First-principles data

Mo(CO)6 adsorbed on a full inhibitor layer of acetic acid (bound by AcOH + OH* → C2H3O2* + H2O; 5.4 per nm²), less one molecule per cell, on amorphous Al2O3 with 7.2 OH per nm² (1.11 nm² cell, gas at 10 Pa) was studied in transition-state theory on optB88-vdW//r²SCAN+rVV10 (remark: not checked against measurements; one patch of a glass that a learned potential made; the reference layer relaxed to a lower form; the slab has a lower form; with estimated vibrations), where its log10 of the equilibrium fractional coverage by the intact molecule, ignoring reactions (250 °C) equals -4.9. Within transition-state theory on rev-vdW-DF2//r²SCAN+rVV10, HfCl4 adsorbed on a full inhibitor layer of butylphosphonic acid (bound by BuPO3H2 → PC4H10O3* + ½ H2; 5.9 per nm²), less one molecule per cell, on bare molybdenum(110) (1.54 nm² supercell, gas pressure 10 Pa) (remark: not checked against measurements; the reference layer relaxed to a lower form; with estimated vibrations) is found to have a log10 of the equilibrium fractional coverage by the intact molecule, ignoring reactions (250 °C) of -10.2. MoO2Cl2 adsorbed on a full inhibitor layer of benzoic acid (bound by PhCOOH + NH2* → C7H5O2* + NH3; 4.3 per nm²) on amorphous Si3N4 with surface densities of 4.3 NH2 and 4.3 NH per nm² (1.16 nm² supercell, gas pressure 10 Pa) was studied in transition-state theory on rev-vdW-DF2//r²SCAN+rVV10 (remark: not checked against measurements; one patch of a glass that a learned potential made; the slab has a lower form; with estimated vibrations), where its log10 of the equilibrium fractional coverage by the intact molecule, ignoring reactions (400 °C) equals -10.8. Dichlorobis(cyclopentadienyl)hafnium adsorbed on a full inhibitor layer of bis(dimethylamino)dimethylsilane (bound by SiMe2(NMe2)2 + H* → SiC4H12N* + C2H7N; 2.1 per nm²) on amorphous SiO2 with 4.1 OH per nm² (1.45 nm² cell, gas at 10 Pa) was studied in transition-state theory on optB88-vdW//r²SCAN+rVV10 (remark: not checked against measurements; one patch of a glass that a learned potential made; the slab has a lower form; with estimated vibrations), where its log10 of the equilibrium fractional coverage by the intact molecule, ignoring reactions (250 °C) equals -3.5. Within transition-state theory on r²SCAN+rVV10, MoO2Cl2 adsorbed on a full inhibitor layer of butanethiol (bound by BuSH → C4H9S* + ½ H2; 5.7 per nm²) on bare ruthenium(0001) (1.57 nm² supercell, gas pressure 10 Pa) (remark: not checked against measurements; it binds more strongly between the inhibitors; rates may be too high at low temperature; with estimated vibrations) is found to have a log10 of the equilibrium fractional coverage by the intact molecule, ignoring reactions (400 °C) of -8.6. Tetrakis(dimethylamido)molybdenum adsorbed on clean (001) surface of C54-TiSi2 (1.57 nm² supercell, gas pressure 10 Pa) was studied in transition-state theory on optB88-vdW//r²SCAN+rVV10 (remark: not checked against measurements; the slab has a lower form), where its log10 of the equilibrium fractional coverage by the intact molecule, ignoring reactions (250 °C) equals 0.0. Within transition-state theory on ωB97M-V//r²SCAN+rVV10, N,N-dimethylaniline adsorbed on amorphous HfO2 surface with an OH density of 6.7 nm⁻² (1.19 nm² supercell, gas pressure 10 Pa) (remark: not checked against measurements; one patch of a glass that a learned potential made) is found to have a log10 of the equilibrium fractional coverage by the intact molecule, ignoring reactions (250 °C) of -2.2. Within transition-state theory on rev-vdW-DF2//r²SCAN+rVV10, bis(ethylbenzene)molybdenum adsorbed on a full inhibitor layer of trimethoxy(propyl)silane (bound by Si(nPr)(OMe)3 → SiC5H13O2* + CH3O*; 1.7 per nm²) on bare TiN(100) (1.78 nm² cell, gas at 10 Pa) (remark: not checked against measurements; with estimated vibrations) is found to have a log10 of the equilibrium fractional coverage by the intact molecule, ignoring reactions (250 °C) of -10.8.